First-principles data

With r2SCAN+rVV10, we obtain for the reaction N-H* + Hf(MeCp)2Me2 → N-Hf(MeCp)Me2* + MeCpH (Hf(MeCp)2Me2 = dimethylbis(methylcyclopentadienyl)hafnium) on a-Si$_3$N$_4$ with 4.3 NH$_2$/nm² and 4.3 NH/nm² (surface cell area 2.33 nm²) (remark: its edge-sharing tetrahedra may be unusually reactive; one patch of a glass that a learned potential made; the slab has a lower form) a length of the new Hf-N bond in the product of 2.05 Å.